ordered Mg0.25Cd0.75Te in P3m1, at the lattice parameters of MgZn3Te4 | GW (G₀W₀@PBE) | calculated Eg: 2.35 eV
LaPtCu4 in P-6m2 | PET-OMAD-S (machine-learned potential) | lowest optical phonon frequency at Γ (imaginary shown as negative): 24.39 1/cm
CsCd4P3 in P4/mmm | r²SCAN0 | calculated Eg: 2.02 eV
TaIrAl in I4mm | PBEsol | volume: 15.0 Å3/atom